Calculated properties

| formula | system | method | remark | ΔETS relative to the clean surface (gas-phase reference for both) [eV] |
|---|---|---|---|---|
| C2H2* → 2 CH* on CO-precovered Rh(111) (6.0 CO/nm²) | supercell area of 1.01 nm² | r2SCAN+rVV10//rev-vdW-DF2 | the same calculation in rev-vdW-DF2 missed its lab check on clean surfaces' barriers; the slab's lower magnetic state isn't used; the clean surface's value is doubtful | 0.09 |